the loss of one H atom from adsorbed CHCHCHCH to the Ru(0001) surface, leaving CHCHCHC* and H* was studied in RPBE//rev-vdW-DF2 (remark: not checked against measurements), where its reaction energy (each species adsorbed separately) equals -0.34 eV.
Within rev-vdW-DF2//r2SCAN+rVV10, the reaction Mo(NtBu)2(NMe2)2 → Mo(NtBu)2(NMe2)* + NMe2* (Mo(NtBu)2(NMe2)2 = bis(tert-butylimido)bis(dimethylamido)molybdenum) at a full inhibitor layer of ethanol (bound by EtOH → C2H5O* + ½ H2; 5.9 per nm²) on clean molybdenum (110) surface (in-plane cell area 1.54 nm²) (remark: not checked against measurements; a product has no bond to the surface, and might desorb; the inhibitors move aside, over an unknown barrier) is found to have a reaction energy (from the separated reactants to the adsorbed products) of 1.03 eV.